{"formula": "ClFeO4W", "sg": "P4/nmm", "xc": "r2SCAN+U+rVV10", "gain of the lowest order found, collinear or not, over the try's own [meV per magnetic atom]": 0.0, "gain of a non-collinear order with the crystal held [meV per magnetic atom]": 0.0, "gain of a non-collinear order over the lowest collinear one [meV per magnetic atom]": 0.0, "gain of a non-coplanar order over the lowest flat or collinear one [meV per magnetic atom]": 0.0, "lead of the lowest order, collinear or not, over parallel spins [meV per magnetic atom]": 32, "magnetisation with spins free to turn [T]": 0.00}
{"formula": "Al3NiO6", "sg": "P1", "xc": "r2SCAN+U", "largest atomic moment [μB]": 1.00, "magnetisation [T]": 0.13, "lead of parallel spins over the best other order [meV per magnetic atom]": 1}
{"formula": "Mo3O8Sn2", "sg": "R3m", "xc": "r2SCAN+rVV10", "energy of formation [eV/atom]": -1.91}
{"formula": "NbRe2Rh5", "sg": "Pmmn", "xc": "DFT-r2SCAN", "bulk modulus [GPa]": 308}